First-principles data

formula, symmetry, method, remark, result
Ca-Cu-Sn compound Ca8CuSn2, C2/m, r2SCAN, "metallic, and in good metals electrons carry most of the heat", K/G 1.64; speed of longitudinal sound waves 4.10 km s⁻¹; shear sound velocity 2.38 km s⁻¹; mean acoustic wave velocity 2.64 km s⁻¹; θD 248 K; theoretical minimum κL 0.49 W m⁻¹ K⁻¹
La-Pt-In compound La4Pt2In5, P2/m, r2SCAN, -, imaginary part of the interband dielectric function at 3 eV 11; imaginary part of the interband dielectric function at 5 eV 7.4